Simulation summary

At the DFT (PBEsol) level, AgIn (space group R3̄m) shows an E_f of 0.01 eV/atom.
According to EAM (force field), Ti2W5 (space group Fmmm) (-1% uniaxial strain along [100]) has a volume per atom of 16.3 Å^3/atom.